Fe8Pt (I4/mmm), (100) surface, 12.8 Å film / r2SCAN meta-GGA (remark: doubtful: it includes the strain energy of another functional's geometry) / E_surf: 2.4 J m-2
NiAgF₂ (R-3m), (11-20)-oriented surface, 4.4 Å film / SevenNet-l3i5 (machine-learned potential) / E_surf: 0.7 J m-2
Sc6Zn5Sn (Cmmm), (010) surface, 14.2 Å film / HSEsol (remark: doubtful: it includes the strain energy of another functional's geometry) / E_surf: 1.6 J m-2
KNaNbOF₅ (P4/nmm), (100)-oriented surface, 11.9 Å film / DFT (PBEsol) / E_surf: 0.2 J m-2
BaMgAu2Ga (I-4m2), (100) surface, 8.9 Å film / vdW-DF-C09 (remark: doubtful: it includes the strain energy of another functional's geometry) / E_surf: 1.1 J m-2
silver sulphite (P2₁/c), (001)-oriented surface, 4.7 Å film / DFT (PBEsol) / E_surf: 0.3 J m-2
In₃Al₂P₃Sb₂ (Cm), (010)-oriented surface, 4.2 Å film / HSEsol (remark: doubtful: it includes the strain energy of another functional's geometry) / E_surf: 0.5 J m-2
Ni₇Cu₃ (C2/m), (100)-oriented surface, 12.3 Å film / HSEsol (remark: doubtful: it includes the strain energy of another functional's geometry) / E_surf: 1.3 J m-2
Sc₂Co₃Si (P6₃/mmc), (10-10)-oriented surface, 12.9 Å film / MACE-MPA-0 (machine-learned potential) / E_surf: 2.0 J m-2
TaTi₄C₅ (I4/m), (001)-oriented surface, 4.3 Å film / r2SCAN meta-GGA / E_surf: 2.0 J m-2
LaNi₂Ga (R-3m), (11-20)-oriented surface, 12.4 Å film / DFT (PBEsol) / E_surf: 1.4 J m-2
HgZn₄S₃Se₂ (Imm2), (100)-oriented surface, 7.9 Å film / r2SCAN meta-GGA / E_surf: 0.4 J m-2